Simulation summary

DFT (r2SCAN) predicts that the (110) facet of monoclinic Ca2ZnGa6 (C2/m, monoclinic) (5.0 Å slab) has a surface energy γ of 0.74 J/m2.
DFT-LDA gives the (11-20) facet of hexagonal SrAuAg (P-6m2, hexagonal) (9.4 Å slab) a surface energy γ of 1.16 J/m2.
r2SCAN+SOC gives the (100) facet of orthorhombic CaHfS3 (Pnma, orthorhombic) (10.4 Å slab) (remark: doubtful: it includes the strain energy of another functional's geometry) a surface energy γ of 0.73 J/m2.
hybrid DFT (HSE06) gives the (11-20) facet of rhombohedral KBiSeTe (R3m, rhombohedral) (10.9 Å slab) a surface energy γ of 0.34 J/m2.
TM predicts that the (010) surface of MgCdSeTe (Cc) (4.4 Å film) (remark: doubtful: it includes the strain energy of another functional's geometry) has a surface energy γ of 0.33 J/m2.
DFT (PBEsol) predicts that the (10-11) facet of rhombohedral Pt2Ag3 (R-3m, rhombohedral) (9.6 Å slab) has a surface energy γ of 1.60 J/m2.
hybrid DFT (HSE06) predicts that the (100) facet of tetragonal Ru4Ir4Co (I4/mmm, tetragonal) (8.0 Å slab) (remark: doubtful: it includes the strain energy of another functional's geometry) has a surface energy γ of 2.68 J/m2.
DFT (PBEsol) predicts that the (11-20) facet of hexagonal CrMo2CN2 (P-6m2, hexagonal) (7.0 Å slab) has a surface energy γ of 2.90 J/m2.